DFT results

At the r²SCAN level, LiVOsSn [F-43m, No. 216] shows a directionally averaged hole effective mass (harmonic mean) of 0.576 m_0.
According to vdW-DF-cx, SiGe [P-3m1] has an average volume per atom of 22 Å3/atom.
At the r2SCAN+SOC level, Ta3Sb2 [R-3m, No. 166] shows a calculated bandgap of 0.0 eV.
According to r²SCAN, MgPd3Au2 [P-3m1] (remark: without LO-TO splitting) has a top zone-centre optical mode of 229 cm^-1.
At the PET-OMAD-S (machine-learned potential) level, InGe [Fd-3m, No. 227] shows a ΔEf of 0.2 eV atom⁻¹.
According to HSE, KBaRu2O6 [Pmmm, No. 47] (using the KBaTi2O6 cell parameters) has a calculated bandgap of 0.0 eV.
According to PET-OMat-S+D3(BJ) (machine-learned potential), Rb2BaThTe4 [P2/m, No. 10] has a ΔEf of -1.3 eV atom⁻¹.
At the r²SCAN level, AlGaB2Sb3As [Pm, No. 6] shows a ΔEf of 0.1 eV atom⁻¹.
At the MACE-MPA-0 (machine-learned potential) level, MgLa3Y2 [P4/mmm, No. 123] ([110] axis strained uniaxially by -0.75%) (remark: without LO-TO splitting) shows a top zone-centre optical mode of 185 cm^-1.
According to PBEsol+D3(BJ), KBC [P-6m2, No. 187] has an average volume per atom of 11 Å3/atom.
According to SevenNet-0 (machine-learned potential), SrPtH4 [Immm, No. 71] has a lowest ω_opt(Γ) (< 0 if imaginary) of -109.5 cm^-1.
At the GGA-PBEsol level, Ba4SeTe3 [Pmmm] (at 4.5 GPa) shows an average volume per atom of 36 Å3/atom.
According to SevenNet-l3i5 (machine-learned potential), Ba3SrAu2O4Cl2 [Cm, No. 8] has a bulk modulus B of 42 GPa.
At the GW (G₀W₀@r2SCAN) level, MgZn3Se2Te2 [P3m1, No. 156] (ε_biax = -3.6% in the (0001) plane, all other strains zero) shows a calculated bandgap of 2.1 eV.
At the GGA-PBEsol level, Ir2Ni [P-3m1, No. 164] shows a D(E) averaged from about 0.4 eV below to about 0.4 eV above EF of 1.309 states/eV per atom, a spin polarization near EF of -2.23 % and a highest spin moment of any atom of 0.069 μB.
According to MACE-MPA-0 (machine-learned potential), CrGe [P213, No. 198] (+1% equibiaxial strain in (001)) has an average volume per atom of 14 Å3/atom.
At the HSE12s level, CuPt-ordered GaAlAs2 (ε_biax = +1.5% in the (0001) plane, all other strains zero) shows a calculated Eg^dir of 1.525 eV.
According to HSE, Pd4In3GaSn4 [P-43m, No. 215] has a D(E) averaged from about 0.4 eV below to about 0.4 eV above EF of 0.327 states/eV per atom, a highest Γ-point phonon frequency of the simulation cell of 176.0 cm^-1 and an excess enthalpy over a mechanical mixture of F-43m PdInSn and F-43m PdGaSn of 5.324 meV/atom.
At the MACE-MPA-0 (machine-learned potential) level, W5Mo4 [I4/mmm, No. 139] (at p = 10 GPa) shows an average volume per atom of 15 Å3/atom.
At the PET-OMat-S (machine-learned potential) level, chalcopyrite AgGaTe2 (remark: without LO-TO splitting) shows a top zone-centre optical mode of 190 cm^-1.
At the PET-MAD-S 1.6 (machine-learned potential) level, MgCdZn3Se5 [Imm2, No. 44] shows an average volume per atom of 25 Å3/atom.
At the r²SCAN level, Rb2KTlI4 [P2/m, No. 10] ([100] axis strained uniaxially by -2.4%) shows a calculated Eg^dir of 3.913 eV.
At the HSE level, La2CrMoO8 [C2] (+2% uniaxial strain along [001]) shows a magnetic moment per atom of 0.2 μB per atom.
According to TASK, AlPOS3 [P1, No. 1] (remark: doubtful) has an electron effective mass of 1.06 m_0.
According to PBEsol+DMFT, Ti2Se [P63/mmc, No. 194] has a highest long-lived on-site d-electron moment in the paramagnetic (PM) phase of 0.127 μB, a maximum instantaneous local moment of a d shell of 1.630 μB and a quasiparticle mass renormalization of 1.215.
According to r²SCAN, In3Al2SbSe6 [C2/m, No. 12] has a lowest ω_opt(Γ) (< 0 if imaginary) of -25.60 cm^-1.
According to MACE-MPA-0 (machine-learned potential), PdSi2 [Pnnm, No. 58] has a ΔEf of -0.2 eV atom⁻¹.
At the PET-MAD-S 1.6+D3(BJ) (machine-learned potential) level, BeZnS2 [Cm, No. 8] shows a VRH shear modulus G of 49.02 GPa, a polycrystalline Young's modulus (Hill) of 123.5 GPa, a highest Γ-point phonon frequency of the simulation cell of 584.0 cm^-1, a Hill-averaged Poisson ratio of 0.260, a longitudinal wave velocity of the polycrystalline aggregate of 6.599 km/s and an aggregate shear-wave velocity VS of 3.760 km/s.
At the HSE level, InGa5P5Sb [P3m1, No. 156] (+2.4% equibiaxial strain in (0001)) shows a calculated bandgap of 0.4 eV.
At the rev-vdW-DF2 level, Fe2Co3Ge [P-3m1, No. 164] (uniaxial strain ∥ [0001]: -3%, transverse dimensions constant) shows a magnetic moment per atom of 1.6 μB per atom.
According to GGA-PBEsol, MgAgInSn [P3m1, No. 156] has a C13 of 29.68 GPa, a C33 of 121.6 GPa, a C44 of 23.35 GPa, a free-carrier plasma energy averaged over all directions of 5.574 eV, an unscreened plasma energy in the basal plane of 5.681 eV and a free-carrier plasma energy in the c direction of 5.353 eV.
According to PET-OMAD-S (machine-learned potential), MgHgS2 [Pmc21] (remark: without LO-TO splitting) has a top zone-centre optical mode of 346 cm^-1.